Simulation summary

Q: What does r2SCAN+rVV10 give for a single Si adatom on clean ZrN(100) (remark: not checked against measurements; the program warned about an electronic state)?
A: The adsorption energy from the free atom (negative if bound) is -5.124 eV.

Q: What does r2SCAN on HSE06 geometries give for Ge on Zr's site next to Ti on Zr's site in monoclinic ZrO2 in P21/c (charge +1, spin 1/2, about C1 symmetry) (remark: a lower, rearranged state exists)?
A: The net spin on all the Ge atoms is -0.01 electrons, the net spin on all the O atoms is 1.05 electrons, the net spin on all the Ti atoms is -0.03 electrons and the net spin on all the Zr atoms is -0.01 electrons.

Task: estimate the dielectric-dependent r2SCAN hybrid on r2SCAN geometries result for interstitial N at the Si core of the basal 90° Shockley partial in SiC in P63mc (4H polytype, Burgers vector 1/3⟨1-100⟩, line along ⟨11-20⟩, glide plane (0001), core structure: glide set, with the double-period reconstruction, one defect per 12.3 Å of line) (remark: the same calculation in r2SCAN missed its lab check in Si).
Answer: binding energy to the dislocation (positive if they attract, Fermi level at mid-gap, charge +1 at the core and 0 in the bulk) 3.22 eV

Task: estimate the PBEsol ΔSCF on HSE06 geometries result for an Al atom (bonded to 4 O at 1.74 to 1.84 Å; 2.1 Å from the defect's centre; 5.0 Å into the amorphous Al2O3 from the interface) at an O vacancy (charge 0; 5.2 Å into the amorphous Al2O3 from the interface) in a stack of all-amorphous Al2O3-on-In3GaZn2O8 stack (remark: atoms' shifts narrowly missed their lab check; one small model of the interface; the frozen core made Al's shifts 12% off in test molecules).
Answer: core-level Al 2p binding-energy shift (relative to the mean line inside the amorphous Al2O3 without the defect) -0.33 eV, initial-state part of the Al 2p shift (relative to the mean line inside the amorphous Al2O3 without the defect) -0.09 eV and final-state (screening) part of the Al 2p shift (relative to the mean line inside the amorphous Al2O3 without the defect) -0.24 eV

Task: estimate the HISS result for a substitutional Bi dopant next to interstitial Si in diamond cubic elemental silicon in Fd-3m, cubic (total magnetic moment 0 μB for q = +1 and 1 μB for q = 0, metastable configuration at q = 0) (remark: such barriers missed their lab check, and real ones can be far lower).
Answer: Marcus capture barrier (electron capture at charge +1) 0.08 eV

Q: What does r2SCAN give for a substitutional Na impurity at the Zn site next to a substitutional S impurity at the O site in zincite (zinc(II) oxide) (charge +1, C1 symmetry, local vibrational mode: the 2nd highest of 3 found about its light atoms, in a phonon gap)?
A: The share of the mode's kinetic energy (on the defect's S) is 0.62, the share of the mode's kinetic energy (on a Zn 2.29 Å from the defect's S) is 0.14, the share of the mode's kinetic energy (on an O 1.72 Å from the defect's S) is 0.09, the share of the mode's kinetic energy (on a Zn 2.31 Å from the defect's S) is 0.03 and the angle of the motion from the c axis (for the defect's S) is 56 degrees.

Task: estimate the optB88-vdW//rev-vdW-DF2 result for the reaction Si3H8* → SiH3SiHSiH3* + H* on Si-terminated IrSi(011) (axes b < a < c) precovered with 4.4 PF3 per nm² (1.57 nm² cell) (remark: the same calculation in rev-vdW-DF2 missed its lab check on clean surfaces' barriers; an adsorbate has partly split).
Answer: reverse activation barrier from the separately adsorbed products 1.83 eV

Q: What does r2SCAN give for near-interface N_O plus H in an a-HfO2/a-In3GaZn2O8 stack (0.5 angstroms inside the In3GaZn2O8 (amorphous) from interface 1) (remark: one site in one model; the glass itself may hold the carrier; the passivant doesn't stay bonded at the defect; includes a wider rearrangement of the stack; the same calculation in HSE06 missed its lab check)?
A: The transition level above valence band of amorphous In3GaZn2O8 (+6/0) is 0.39 eV.

Task: estimate the RPBE//r2SCAN+rVV10 result for the reaction Cu* + Cl* + en(g) → Cu vacancy + CuCl(en)(g) (en = ethylenediamine) at a top Cu atom (originally bonded to 3 Cl) on (110)-oriented CuCl surface (surface area of 1.60 nm² per cell) (remark: not checked against measurements; the whole slab distorted, so it may not be the real surface).
Answer: overall reaction energy per atom removed 0.01 eV

Task: estimate the ωB97M-V/C-PCM//B3LYP-D4 result for the aqueous cleavage of the Ge-Ge bond of GeH-Ge at a corner of a ten-atom cage cut from germanium and capped with H, as on a (111) face (a cluster model of germanium) by water (direct mechanism in pure water, no adduct, 3 extra explicit H2O) (remark: this method missed its lab check; the change with temperature is unreliable; rough, as its top isn't a saddle; ωB97M-V's barriers for Ge and SiGe are far above those from measured etch rates).
Answer: log10 of the Eyring rate per bond in s⁻¹ (80 °C, in pure water) -15.0 and log10 of the Eyring rate per bond in s⁻¹ (160 °C, in pure water) -11.3

Task: estimate the r2SCAN result for an Pd atom inserted into amorphous Ti42Si8N50 (geometry-optimized from the largest cavities, site average) (remark: not checked against measurements; a learned potential made the glass; an estimate, as the glass settled further at some sites; the glass settled further at some sites).
Answer: solution energy (against bulk Pd) -0.16 eV

Q: What does r2SCAN+rVV10 give for the reaction Cl(g) → Cl(surface) on Cl-adsorbed β-Si3N4(0001) (rearranged, initially bare, 12.0 atoms/nm²) (surface area of 1.50 nm² per cell) (remark: not checked against measurements; a rebuilt layer, which a real surface needn't reach; its edge-sharing tetrahedra may be unusually reactive)?
A: The mean reaction energy (from zero up to this coverage) is -2.88 eV.

Task: estimate the TASK result for Ga on Si's site near the interface of amorphous SiO2 on amorphous InGaZnO4 (model 2) (2.8 Å into the amorphous SiO2 from interface 1, at a site bonded to 4 O) (remark: one site in one model; one charge is only metastable; the same calculation in HSE06 missed its lab check).
Answer: transition level above valence band of amorphous InGaZnO4 (0/-1) -0.36 eV

Task: estimate the harmonic transition-state theory on rev-vdW-DF2 result for the reaction Ni(CH2CHCH2)(Cp)* → Ni(CH2CHCH)(Cp)* + H* on Ni-terminated δ-Ni2Si(100) (axes b < a < c) precovered with 3.8 Cl per nm² (1.05 nm² cell) (remark: this method missed its lab check on clean surfaces' barriers; the layer rearranges into a higher form than its reference, and a lower one may exist; the barrier may be too high, as the path starts above the reactants' lowest state; may be too fast, as any rise to the separated fragments isn't counted).
Answer: log10 of the forward rate constant in s⁻¹ (200 °C) 9.7, log10 of the forward rate constant in s⁻¹ (300 °C) 10.5 and log10 of the forward rate constant in s⁻¹ (400 °C) 11.0

Task: estimate the RPBE on r2SCAN geometries result for one impact of a neutral 25 eV H atom on free monolayer of h-BN (incident along the normal, aimed at a point 0.1 Å from the highest B atom, on a line that passes 0.10 Å from B at the top and 1.38 Å from N at the top, slab at 0 K, at the moment of the greatest force on the projectile) (remark: not checked against measurements; one trajectory, not a mean).
Answer: potential energy (relative to the slab at rest and the projectile far away) 22.80 eV

Q: What does r2SCAN give for an O atom (bonded to 1 Ga and 2 Zn at 1.82 to 2.00 Å) in a-InGaZnO (In:Ga:Zn = 2:1:2) (defect-free, melt-quenched sample 5) (remark: such values missed their lab check; a learned potential made the glass)?
A: The quadrupole coupling C_Q of ¹⁷O is -2.14 MHz and the field-gradient asymmetry η is 0.81.

Task: estimate the RPBE result for a single Nb adatom at a close-packed step of Cu(100) (remark: the adatom is metastable, as it's lower once it enters or rearranges the surface; functionals disagree on its spin).
Answer: energy at the step's foot relative to the terrace -0.654 eV

Task: estimate the LAK on r2SCAN geometries result for a Zn atom (bonded to 4 O; 3.95 Å from the defect) at interstitial H (charge -1; as a hydroxyl; nearest metals Ga at 2.5 Å, Ga at 2.5 Å, Ga at 2.5 Å, Zn at 2.6 Å and Ga at 3.2 Å) in amorphous Ga-Zn-O with Ga:Zn = 5:1 (remark: such values missed their lab check; a learned potential made the glass; metals trap two of the electrons).
Answer: quadrupole coupling C_Q of ⁶⁷Zn -17.4 MHz

Task: estimate the PBEsol on HSE06 geometries result for a substitutional La impurity at the Al site next to an O monovacancy in sapphire (aluminium oxide) (charge +1, spin 1/2, about C1 symmetry, nucleus: O with 4 Al at 1.81 to 1.98 Å, 1.81 Å from the atom with the most spin).
Answer: isotropic ¹⁷O hyperfine coupling a -18.6 MHz, axial ¹⁷O hyperfine coupling b (A∥ = a + 2b) -3.37 MHz, quadrupole coupling eQVzz/h of ¹⁷O 2.27 MHz and net spin on the atom (in its Voronoi cell) 0.026 electrons

Task: estimate the r2SCAN+rVV10 result for the reaction SiCl3* + H* → SiCl2* + HCl(g) (elimination from an adsorbed fragment; the group's Cl leaves with the other site's H, and its Si atom bonds to that site) at neighbouring atoms of two dimers in one row (Ge-SiCl3 and Ge-H) on otherwise H-covered Ge(001)-2×1 (2.56 nm² cell).
Answer: length of the new Si-Ge bond in the product 2.46 Å

Q: What does r2SCAN+rVV10//rev-vdW-DF2 give for the surface reaction AlH(CH3)Cl_ads → AlHCl_ads + CH3_ads at the Al/Ru-terminated (110) surface of RuAl (remark: the same calculation in rev-vdW-DF2 missed its lab check; only an estimate, as no saddle converged; the slab's lower magnetic state isn't used)?
A: The activation barrier from the adsorbed reactant is 0.20 eV and the energy of the transition state relative to the gas-phase reactant is -3.08 eV.

Q: What does RPBE give for Pd migration along the Σ5 (210)[001] symmetric tilt grain boundary in fcc Ir (remark: the same calculation in r2SCAN missed its lab check)?
A: The migration barrier of the pair of substitutional Pd and a vacancy on Ir sites (along [001]) is 1.67 eV, the migration barrier of the pair of substitutional Pd and a vacancy on Ir sites (along [1-20]) is 1.82 eV, the migration barrier of the Pd interstitial or interstitialcy (along [001]) is 1.61 eV and the migration barrier of the Pd interstitial or interstitialcy (along [1-20]) is 2.04 eV.

Q: What does ωB97X-D3(BJ) give for the transition state of the gas-phase abstraction Ir(acac)(CO)2 + O → Ir(CH3C(O)CHC(CH2)O)(CO)2 + OH (triplet path, step 2 of 2; acac: acetylacetonate)?
A: The C-H distance (bond that the reaction breaks) is 1.28 Å, the C-H Mayer bond order (bond that the reaction breaks) is 0.58, the O-H distance (bond that the reaction forms) is 1.24 Å and the O-H Mayer bond order (bond that the reaction forms) is 0.47.

Q: What does transition-state theory with Eckart tunneling on ωB97M-V//ωB97X-D3(BJ) give for the gas-phase ligand exchange Pt(acac)2 + SiH(CH3)3 → PtH(acac) + Si(CH3)3(OC(CH3)(CHC(CH3)(O))) (acac: acetylacetonate) (remark: not checked against measurements)?
A: The log10 of the reaction probability per collision (100 °C, high-pressure limit) is -18.4, the log10 of the reaction probability per collision (200 °C, high-pressure limit) is -15.5, the log10 of the reaction probability per collision (300 °C, high-pressure limit) is -13.6 and the log10 of the reaction probability per collision (400 °C, high-pressure limit) is -12.3.